First-principles data

Calculations on diffusion of the O interstitial or interstitialcy along the Σ3 (112)[1-10] symmetric tilt grain boundary in rock-salt TiN with RPBE (remark: not checked against measurements) yield a segregation energy from the same defect in bulk TiN (negative if bound) of -5.16 eV.